compound	symmetry	method	average volume per atom [Å³/atom]
Al$_2$GaN$_3$	Imm2	r2SCAN meta-GGA	11